Calculated properties

| Compound | Case | Functional | Remark | Result |
|---|---|---|---|---|
| 3C-gallium(III) phosphide | Sb-on-Ga substitution (Sb_{Ga}), defect charge -1, electron spin 1/2, point symmetry close to C_3v | PBEsol on HSE06 geometries | - | net spin on all the Ga atoms 0.26 electrons; net spin on all the P atoms 0.48 electrons; net spin on all the Sb atoms 0.26 electrons |
| C2* on Al/Co-terminated CoAl(110) precovered with 6.6 AlCl/nm² | lateral cell area: 0.91 nm² | r²SCAN+rVV10//rev-vdW-DF2 | the same calculation in rev-vdW-DF2 missed its lab check on clean surfaces; the slab's lower magnetic state isn't used | formation energy (against CH4(g) and H2(g)) 3.84 eV |
| Re atom occupying an Ta site in amorphous Ta₄N | site average | DFT (r2SCAN) | not checked against measurements; a learned potential made the glass | substitution energy (against bulk Re and bulk Ta) 0.30 eV |
| InSb (F-43m) with Si replacing 6.25% of the In atoms (9.0×10²⁰ cm⁻³) | periodic doping, neutral charge state, lattice vectors held at pristine r2SCAN+rVV10 values, SOC off | TASK on r²SCAN geometries | the same calculation in HSE06 missed its lab check; the sampled k-points may miss some valleys | rise of the absorption edge (undoped host with as many electrons in jellium) 1.194 eV; optical effective mass (undoped host with as many electrons in jellium) 0.213 m_e; unscreened plasma energy (undoped host with as many electrons in jellium) 2.41 eV |
| In-Ga-Zn oxide (amorphous, 1:2:1 metal atomic ratio) | O atom (bonded to 2 Ga and 2 Zn; 3.81 Å from the defect) at interstitial H (charge -1; as a hydroxyl; nearest metals Zn at 2.3 Å, Zn at 2.4 Å, Ga at 2.6 Å, Zn at 2.8 Å and Ga at 3.1 Å) | LAK on r²SCAN geometries | such values missed their lab check; a learned potential made the glass; metals trap two of the electrons, and in HSE06 such forms are almost never as stable as charge +1; the sign means little, as η is near 1 | quadrupole coupling C_Q of ¹⁷O 2.06 MHz |
| the aqueous cleavage of the Si-F bond of Si(OH)3-F by water | 6 further explicit waters, in pure water, associative path | PBE0-D3(BJ)/SMD//B3LYP-D4 | this method missed its lab check | Gibbs energy barrier at 25 °C (largest rise from the reactants or any minimum reached first) 65.0 kJ/mol; log10 of the Eyring rate per bond in s⁻¹ (25 °C, in pure water) 1.4 |
| amorphous In-Ga-O with In:Ga = 1:5 | In atom (bonded to 5 O; 3.59 Å from the defect) at an O vacancy (charge +2; the missing O was bonded to 2 In and 2 Ga; nearest metals Ga at 1.7 Å, Ga at 2.2 Å, In at 2.5 Å, In at 2.9 Å and Ga at 3.1 Å) | DFT (r2SCAN) | not checked against measurements; a learned potential made the glass; includes a lasting rearrangement of the glass; without the cell's charged background, about 0.2 eV higher per unit of positive charge; with the core hole its sign may differ | initial-state In 1s binding-energy shift (relative to its element's mean in the defect-free film) -0.41 eV; initial-state In 1s binding-energy shift (relative to the same atom without the defect) 0.18 eV |
| Al(C₂H₅)₂Cl* → Al(C₂H₅)₂* + Cl* on Al/Ru-terminated RuAl(110) | - | rev-vdW-DF2 | this method puts whole depositions too far uphill | reaction energy (each species adsorbed separately) 0.12 eV |
| alpha-cristobalite SiO₂ (101) surface carrying 4.9 × 10¹⁴ single silanols/cm² | band of the umbrella of CH3 bonded to N (mixed with the antisymmetric deformation of CH3 bonded to N; 6 modes per cell) at the reacting site after the step La-O-H* + Hf(NMe2)4 → La-O-Hf(NMe2)3* + HNMe2 (earlier: LaCp3 binds at O-H and loses Cp as CpH, then H2O replaces the grafted group's Cp with OH, releasing CpH (twice)), A_cell = 1.6 nm² | r²SCAN+rVV10 | such values missed their lab check in r2SCAN+rVV10; other bonds also changed, which the equation doesn't show; the product may have lower forms | harmonic wavenumber of the band's lowest mode 1423 cm-1; harmonic wavenumber of the band's highest mode 1458 cm-1 |
| unpassivated Re(0001) surface | reaction TiCl4 → TiCl3* + Cl* (dissociative adsorption), lateral cell area of 1.05 nm² | r²SCAN+rVV10 | other bonds change too; the saddle covers only a later part of the step | Ti-Cl distance at the transition state (a bond that the reaction breaks) 3.73 Å; lower bound on the transition state's imaginary frequency 102 cm-1 |
| interstitial hydrogen in amorphous indium hafnium oxide (In:Hf = 5:1) | site average | HSE06 (relaxed in HSE06) | a learned potential made the glass; not checked against measurements; the RPA puts such levels lower in energy; some of its traps are shallow in r2SCAN, and may ionise in a larger cell | transition level below conduction band (+1/-1) -0.63 eV; transition level below conduction band (+1/-1, after any downhill hop at each charge) -0.59 eV |
| the reaction SiH3CH3* → SiH2CH3* + H* on Si-terminated Mo3Si(110) precovered with 17.7 Mo per nm² | 1.35 nm² cell | r²SCAN+rVV10//rev-vdW-DF2 | the same calculation in rev-vdW-DF2 missed its lab check on clean surfaces' barriers; an adsorbed state may be short-lived; no saddle, as the path falls straight to the products; a reactant or product has no intact minimum; further bonds break past the saddle | energy of the proposed path's top above the separately adsorbed products 1.81 eV |